Relaxed structures from a DFT study of the etch step HF(g) → F (on 1 Zn) + H (on 1 S), with the surface's Zn-S parted (HF splitting its H-F bond, starting over Zn and S) on bare zinc-blende ZnS(110)

They can include metastable forms and reference structures, such as a clean host or a free molecule. Learned potentials proposed many of the starting structures, and made any amorphous part.

A slab (FHS30Zn30), relaxed in r2SCAN+rVV10 with the first 24 atoms held:
62
Lattice="11.3905 0 0 0 10.7391 0 0 0 22.5" pbc="T T F"
S 1.898 3.935 6
S 5.695 3.935 6.001
S 9.492 3.935 6
S 1.898 9.304 6
S 5.695 9.304 6.001
S 9.492 9.304 6
Zn 0 5.002 6.551
Zn 3.797 5.002 6.551
Zn 7.594 5.002 6.551
Zn 0 10.372 6.551
Zn 3.797 10.372 6.551
Zn 7.594 10.372 6.551
S 0 1.351 8.039
S 3.797 1.351 8.039
S 7.594 1.351 8.039
Zn 1.899 2.705 7.959
Zn 5.695 2.704 7.959
Zn 9.492 2.705 7.959
S 0 6.721 8.039
S 3.797 6.72 8.039
S 7.594 6.72 8.039
Zn 1.899 8.074 7.959
Zn 5.695 8.073 7.959
Zn 9.492 8.074 7.959
S 1.895 4.026 9.913
S 5.697 4.009 9.931
S 9.485 4.009 9.935
Zn 3.807 5.379 9.933
Zn 7.587 5.383 9.943
Zn 11.378 5.378 9.936
S 1.897 9.365 9.931
S 5.702 9.365 9.934
S 9.497 9.362 9.938
Zn 0.001 10.731 9.932
Zn 3.803 10.717 9.926
Zn 7.597 10.73 9.933
S 0.003 1.348 11.827
S 3.802 1.347 11.787
S 7.595 1.348 11.822
Zn 1.914 2.682 11.821
S 0.009 6.703 11.849
S 3.799 6.732 11.826
S 7.576 6.734 11.843
Zn 5.694 2.694 11.891
Zn 9.492 2.694 11.894
Zn 1.901 8.091 11.919
Zn 5.675 8.123 11.948
Zn 9.491 8.066 11.919
Zn 3.859 5.013 13.288
Zn 7.611 5.003 13.309
Zn 11.383 4.972 13.319
Zn 7.564 10.382 13.334
Zn 11.377 10.362 13.321
Zn 3.736 10.549 13.498
S 1.949 3.916 13.813
S 5.72 3.918 13.862
S 9.497 3.909 13.872
S 1.878 9.3 13.864
S 9.469 9.312 13.864
S 5.646 9.367 13.886
H 2.823 2.196 14.707
F 3.289 1.411 15.004

A slab (FHS30Zn30), relaxed in r2SCAN+rVV10 with the first 24 atoms held:
62
Lattice="11.3905 0 0 0 10.7391 0 0 0 22.5" pbc="T T F"
S 1.898 3.935 6
S 5.695 3.935 6.001
S 9.492 3.935 6
S 1.898 9.304 6
S 5.695 9.304 6.001
S 9.492 9.304 6
Zn 0 5.002 6.551
Zn 3.797 5.002 6.551
Zn 7.594 5.002 6.551
Zn 0 10.372 6.551
Zn 3.797 10.372 6.551
Zn 7.594 10.372 6.551
S 0 1.351 8.039
S 3.797 1.351 8.039
S 7.594 1.351 8.039
Zn 1.899 2.705 7.959
Zn 5.695 2.704 7.959
Zn 9.492 2.705 7.959
S 0 6.721 8.039
S 3.797 6.72 8.039
S 7.594 6.72 8.039
Zn 1.899 8.074 7.959
Zn 5.695 8.073 7.959
Zn 9.492 8.074 7.959
S 1.897 4.009 9.93
S 5.699 4.026 9.913
S 9.5 4.009 9.935
Zn 0.006 5.383 9.942
Zn 3.787 5.377 9.933
Zn 7.607 5.378 9.936
S 1.891 9.365 9.934
S 5.697 9.365 9.931
S 9.487 9.362 9.939
Zn 3.791 10.717 9.926
Zn 7.593 10.73 9.932
Zn 11.386 10.731 9.933
S 3.792 1.346 11.787
S 7.591 1.347 11.827
S 11.389 1.348 11.822
Zn 5.68 2.682 11.821
S 0.018 6.734 11.842
S 3.794 6.732 11.826
S 7.585 6.703 11.849
Zn 1.9 2.694 11.891
Zn 9.492 2.694 11.896
Zn 1.919 8.123 11.947
Zn 5.692 8.091 11.919
Zn 9.494 8.065 11.92
Zn 3.735 5.014 13.288
Zn 7.601 4.972 13.318
Zn 11.373 5.003 13.308
Zn 0.03 10.382 13.334
Zn 7.608 10.361 13.321
Zn 3.857 10.547 13.497
S 5.645 3.916 13.813
S 1.873 3.917 13.862
S 9.487 3.909 13.872
S 5.716 9.3 13.865
S 9.516 9.311 13.865
S 1.948 9.366 13.885
H 4.771 2.196 14.708
F 4.303 1.412 15.004
